crystal & symmetry & system & theory & remark & energy of formation [eV] \\
\hline
YLuS$_{3}$ & No. 63 & neutral interstitial lutetium, 30-atom host supercell, chemical potentials taken from the elemental phases & r²SCAN & - & 2.29 \\
CaMg$_{8}$Al$_{4}$ & No. 12 & neutral interstitial calcium, 26-atom host supercell, chemical potentials taken from the elemental phases & HSE06 & doubtful: it includes the strain energy of another functional's geometry & 2.22 \\